Task: estimate the r2SCAN with HSE06's shift result for ZrLuYLaOx glass (Zr:Lu:Y:La = 60:20:11:9) (remark: a learned potential made the glass).
Answer: computed Tauc gap 5.16 eV and n at 633 nm 2.114

Task: estimate the r2SCAN with HSE06's shift result for amorphous Si80Ge14P6 oxide (remark: a learned potential made the glass).
Answer: computed Tauc gap 6.33 eV and n at 633 nm 1.483

Q: What does r2SCAN with HSE06's shift give for Si-Ba-Zr-O-N glass (cation ratio Si:Ba:Zr = 63:27:10, N/(N+O) = 0.22) (remark: a learned potential made the glass)?
A: The computed Tauc gap is 4.52 eV and the n at 633 nm is 1.759.

Task: estimate the r2SCAN with HSE06's shift result for Ge–Sb–Se glass (15 at.% Ge, 10 at.% Sb and 75 at.% Se) (remark: a learned potential made the glass; this method failed a lab check: Tauc gap, between like materials).
Answer: computed Tauc gap 1.48 eV